Computed values

r2SCAN+rVV10 predicts that a nanosheet of LiCrBr₄ in P2/m (2-layer slab) has a hole mass (harmonic mean over directions) of 0.856 m_e and a largest spin moment on one atom of 2.954 μB. PBEsol+U gives Zn₃P₂O₈ in P-1 a hole mass (harmonic mean over directions) of 1.879 m_e. HLE17 gives ZnIn₂S₄ in P-42m a hole mass (harmonic mean over directions) of 0.620 m_e. TASK gives SnSe5 in C2/m (remark: doubtful) a hole mass (harmonic mean over directions) of 0.505 m_e. rVV10 predicts that a nanosheet of SnH₂F₂ in P2₁ (1 monolayer) has a hole mass (harmonic mean over directions) of 2.282 m_e. LAK predicts that Cd₃HgSSe₃ in Amm2 has a hole mass (harmonic mean over directions) of 0.226 m_e. GGA-PBEsol gives AuRhGeS₄ in Imma a hole mass (harmonic mean over directions) of 0.557 m_e. GGA-PBEsol gives Sr₂PbF₆ in Immm a hole mass (harmonic mean over directions) of 3.055 m_e, a shear modulus (Hill average) of 30.06 GPa, a Young's modulus (Hill average) of 79.45 GPa, a highest zone-centre vibration of the computed cell of 328.1 cm⁻¹, a Poisson's ratio (Hill average) of 0.322 and a longitudinal speed of sound in a polycrystal of 4.512 km/s. r2SCAN+D3(BJ)-ATM predicts that Ag₂AuGaF₆ in C2/m has a hole mass (harmonic mean over directions) of 2.495 m_e. EV93 predicts that MgTeMoO6 in P21212 (remark: doubtful) has a hole mass (harmonic mean over directions) of 3.673 m_e. r2SCAN+rVV10 predicts that In₇GaSe₈ in R3m has a hole mass (harmonic mean over directions) of 0.219 m_e. r2SCAN meta-GGA gives Ag₂In₂Te₃Se in C2 a hole mass (harmonic mean over directions) of 0.150 m_e, a shear modulus (Hill average) of 14.19 GPa, a Young's modulus (Hill average) of 38.40 GPa, an energy of mixing from AgInTe2 and AgInSe2 in the I-42d structure of 6.416 meV/atom, a Poisson's ratio (Hill average) of 0.353 and a longitudinal speed of sound in a polycrystal of 3.285 km/s. TASK gives Cu₃Al₂InSe₆ in C2 a hole mass (harmonic mean over directions) of 0.631 m_e. HSE06 hybrid DFT predicts that KMgSbCl₆ in P312 (remark: doubtful) has a hole mass (harmonic mean over directions) of 8.897 m_e. mTASK predicts that Tl5BiTe4 in C2/m has a hole mass (harmonic mean over directions) of 0.339 m_e. vdW-DF-cx gives Hf4Pt4AlInSb2 in I-4 a hole mass (harmonic mean over directions) of 0.574 m_e. LAK gives Cs₄Sb₂O₅ in Cm a hole mass (harmonic mean over directions) of 1.899 m_e. GGA-PBEsol gives Ga₂AlIn₃N₆ in P1 a hole mass (harmonic mean over directions) of 0.239 m_e, a median energy of the optical transitions of 5.619 eV and an energy of mixing from GaAl2N3 and GaIn2N3 in the Cc structure of 22.27 meV/atom. GLLB-SC predicts that CaGaI₃ in C2/m has a hole mass (harmonic mean over directions) of 1.023 m_e. BEEF-vdW gives a nanosheet of HfSn₂S₄Se₂ in C2/m (3-layer slab) a hole mass (harmonic mean over directions) of 0.251 m_e. AM05 gives ScIn₂N₃ in P3m1 (remark: doubtful) a hole mass (harmonic mean over directions) of 0.691 m_e. GGA-PBEsol predicts that ZnCd₅Be₂S₄Te₄ in Cm has a hole mass (harmonic mean over directions) of 0.255 m_e and an energy of mixing from Cd3BeS2Te2 and Zn3BeS2Te2 in the Pm structure of -8.803 meV/atom. MGGAC predicts that Ca₂PdH₄ in I4/mmm has a hole mass (harmonic mean over directions) of 0.750 m_e. TASK predicts that Na₃NbSe₄ in I-43m has a hole mass (harmonic mean over directions) of 0.757 m_e.